DFT results

At the r2SCAN level, an O vacancy near the interface of SiO2 on Si(110) (0.6 Å into the amorphous SiO2 from interface 2, at a site bonded to 2 Si) (remark: one site in one model; shallow levels aren't counted) shows a stable charge across the gap of Si of 0.00 e.